DFT results

F interstitial at the asymmetric Σ75 (3 -4 0)/(2 -11 10) grain boundary in bcc Mo (52.2°) (stability rank 67 (of 129 sites, from the most stable down) by ML interatomic potential, 0.67 solute atoms per nm² of area) was studied in GGA-PBEsol (remark: not checked against measurements), where its segregation energy from its most stable site in bulk Mo (negative if bound) equals -0.97 eV.